Computed values

[DFT-PBE] Zr3STe5 (P3m1), Se substituting for Te (site 4 of 5), 1 in 20: density of states N(E) averaged over approximately EF ± 0.4 eV = 0.300 states/eV per atom
[DFT (r2SCAN)] 1T-titanium(IV) selenide (No. 164), point defect Sc_Ti, biaxial ε∥ = -3.6% on (0001), doping level 1/9: density of states N(E) averaged over approximately EF ± 0.4 eV = 0.272 states/eV per atom
[DFT-PBEsol] RuZrSr2O6 (No. 87), point defect F_O (4-fold site), F doping level: 8.33%: density of states N(E) averaged over approximately EF ± 0.4 eV = 0.331 states/eV per atom, DOS spin polarization near EF = -65.15 %, total spin magnetic moment of the cell = 2.999 μB, largest local spin magnetic moment μ_spin = 1.165 μB
[DFT (r2SCAN)] Ti7CN6 (No. 166): density of states N(E) averaged over approximately EF ± 0.4 eV = 0.382 states/eV per atom
[DFT (LDA)] Si4Ge3C (No. 215), point defect Al_Si, Al doping level: 25%: density of states N(E) averaged over approximately EF ± 0.4 eV = 0.263 states/eV per atom
[DFT-PBE] Ti2P (No. 189): density of states N(E) averaged over approximately EF ± 0.4 eV = 0.761 states/eV per atom
[optB88-vdW] TaMoS2Se2 (P-6m2), Re substituting for Ta, 1 in 4: density of states N(E) averaged over approximately EF ± 0.4 eV = 0.223 states/eV per atom
[WC] Mo2MnMgN4 (No. 164), point defect C_N (next to 3 Mn and 3 Mo), C doping level: 25%: density of states N(E) averaged over approximately EF ± 0.4 eV = 0.336 states/eV per atom, DOS spin polarization near EF = -8.76 %, total spin magnetic moment of the cell = 2.568 μB, largest local spin magnetic moment μ_spin = 2.490 μB
[PBE+D3(BJ)] aluminium, neutral point defect N_i, supercell size: 27 atoms (remark: doubtful): density of states N(E) averaged over approximately EF ± 0.4 eV = 0.382 states/eV per atom
[LDA (VWN)] Si4GeC3 (No. 215) (remark: doubtful): density of states N(E) averaged over approximately EF ± 0.4 eV = 0.097 states/eV per atom
[DFT-PBEsol] NbSiC2 (No. 186): density of states N(E) averaged over approximately EF ± 0.4 eV = 0.400 states/eV per atom
[rev-vdW-DF2] CrSeTe (No. 156), neutral point defect Se_Te, supercell size: 27 atoms: density of states N(E) averaged over approximately EF ± 0.4 eV = 0.542 states/eV per atom, DOS spin polarization near EF = 56.40 %, total spin magnetic moment of the cell = 20.95 μB, largest local spin magnetic moment μ_spin = 2.593 μB